{"formula": "Cu4CoSn2S7", "sg": "C2", "xc": "HSE", "remark": "not the ground state", "electron band mass [m₀]": 0.17}
{"formula": "Ga6P5Sb", "sg": "Cm", "xc": "DFT-LDA", "remark": "doubtful", "electron band mass [m₀]": 0.24}
{"formula": "ZnHfN2", "sg": "No. 166", "xc": "r²SCAN", "remark": "doubtful", "electron band mass [m₀]": 0.51}
{"formula": "Cd4SeTe3", "sg": "No. 38", "xc": "HSE", "electron band mass [m₀]": 0.10}
{"formula": "Rb2CaH4", "sg": "No. 139", "xc": "AK13", "remark": "doubtful", "electron band mass [m₀]": 1.74}
{"formula": "Y16Sc3Al5O36", "sg": "No. 1", "xc": "AM05", "electron band mass [m₀]": 0.59}
{"formula": "HfZr2TiS6O2", "sg": "C2", "xc": "GGA-PBEsol", "electron band mass [m₀]": 0.41}
{"formula": "HfNiGe", "sg": "No. 216", "xc": "r2SCAN+rVV10", "electron band mass [m₀]": 0.65}
{"formula": "Li4SrBi2", "sg": "No. 166", "xc": "GGA-PBEsol", "electron band mass [m₀]": 0.32}
{"formula": "Mg2CdHgSe4", "sg": "Cm", "xc": "GGA-PBEsol", "electron band mass [m₀]": 0.11}
{"formula": "SnSSe", "sg": "No. 15", "case": "ultrathin sheet, 2-layer", "xc": "mBEEF", "remark": "doubtful", "electron band mass [m₀]": 0.38}
{"formula": "Os2SiGe", "sg": "P21", "xc": "WC", "remark": "doubtful", "electron band mass [m₀]": 1.38}
{"formula": "Ba4Zn4P2BiSbO2", "sg": "No. 1", "xc": "DFT-LDA", "remark": "doubtful: the gap is so narrow that the bands may be inverted", "electron band mass [m₀]": 0.21}
{"formula": "InRhF6", "sg": "No. 12", "xc": "rVV10", "remark": "doubtful", "electron band mass [m₀]": 2.06}
{"formula": "Sc2S2BrI", "sg": "No. 25", "xc": "DFT-LDA", "remark": "doubtful", "electron band mass [m₀]": 0.81}
{"formula": "Mg2V2O7 (magnesium pyrovanadate)", "sg": "No. 12", "xc": "r²SCAN", "remark": "doubtful", "electron band mass [m₀]": 2.30}
{"formula": "CsRb4I5", "sg": "No. 166", "xc": "GGA-PBEsol", "electron band mass [m₀]": 0.33}
{"formula": "ScInN2", "sg": "No. 156", "xc": "r2SCAN+D3(BJ)-ATM", "electron band mass [m₀]": 0.23}
{"formula": "RbTl2F7", "sg": "No. 65", "xc": "r²SCAN", "electron band mass [m₀]": 0.43}
{"formula": "ScInS3", "sg": "No. 36", "case": "ultrathin sheet, 1L", "xc": "DFT-LDA", "electron band mass [m₀]": 0.48}
{"formula": "K2TlAgH4", "sg": "Imm2", "xc": "GGA-PBEsol", "electron band mass [m₀]": 0.42}
{"formula": "NaAgGa2Te4", "sg": "No. 82", "xc": "GGA-PBEsol", "electron band mass [m₀]": 0.10}
{"formula": "RhTeCl", "sg": "No. 12", "case": "ultrathin sheet, 1L", "xc": "rVV10", "electron band mass [m₀]": 0.44}
{"formula": "PtS2 (platinum(IV) sulfide)", "sg": "No. 166", "case": "ultrathin sheet, 3-layer", "xc": "DFT-LDA", "electron band mass [m₀]": 0.65}
{"formula": "Te2Se", "sg": "No. 186", "xc": "DFT-LDA", "electron band mass [m₀]": 0.08}
{"formula": "Pb2Hf5ZrO14", "sg": "Pm", "xc": "r²SCAN", "electron band mass [m₀]": 0.88}
{"formula": "Cu2CdSiSe3Te", "sg": "Cm", "xc": "GGA-PBEsol", "electron band mass [m₀]": 0.05}
{"formula": "Ca2PdH4", "sg": "No. 139", "xc": "r²SCAN", "electron band mass [m₀]": 0.24}
{"formula": "HfNAt", "sg": "No. 59", "case": "ultrathin sheet, 1L", "xc": "rev-vdW-DF2", "electron band mass [m₀]": 0.26}
{"formula": "Bi2Sb2S3Se3", "sg": "No. 26", "case": "ultrathin sheet, 1L", "xc": "HSE06+D3(BJ)", "electron band mass [m₀]": 0.16}
{"formula": "RbAlSe2", "sg": "No. 15", "xc": "TASK", "electron band mass [m₀]": 0.72}
{"formula": "Cd2TaNbO7", "sg": "No. 8", "xc": "r²SCAN", "electron band mass [m₀]": 0.72}